First-principles data

DFT-PBE gives the (11-20) surface of In2CS (R3m) (11.5 Å film) an ionization energy of 4.76 eV.

PBEsol+U predicts that the (010) surface of TiSiO4 (Cmmm) (9.5 Å film) has an ionization energy of 7.33 eV.

DFT-PBE gives the KLaHf₂O₆(100) surface (I-42m) (film thickness 8.5 Å) an ionization energy of 5.61 eV.

rev-vdW-DF2 predicts that a 2D sheet of PbBr₂ (Cmce) (4-layer-thick film) has an ionization energy of 7.00 eV.

DFT-PBE predicts that the B₆N₃As₂P(10-10) surface (P31m) (film thickness 8.9 Å) has an ionization energy of 4.49 eV.

HSE06@PBE gives a 2D sheet of BiSb₃Se₃Te₃ (Cm) (1-layer slab) (remark: doubtful) an ionization energy of 5.68 eV.

DFT-PBEsol gives the (11-20) surface of Tl3AsSe3 (R3m) (4.9 Å film) an ionization energy of 4.58 eV.

HSE06@PBE predicts that the NaSbO₂(110) surface (C2/c) (film thickness 9.2 Å) has an ionization energy of 4.74 eV.

DFT-PBEsol predicts that the Mg₂Zn₂STe₃(010) surface (Cm) (film thickness 4.3 Å) has an ionization energy of 5.82 eV.

RPBE predicts that the (100) surface of In2BAs3 (Imm2) (3.9 Å film) has an ionization energy of 4.85 eV.

PBEsol+D3(BJ) predicts that the In₂GaAl₃P₃As₃(010) surface (Cm) (film thickness 12.1 Å) has an ionization energy of 5.25 eV.

DFT-PBE gives a sheet of Ga3Te2Se (remark: doubtful) an ionization energy of 5.23 eV.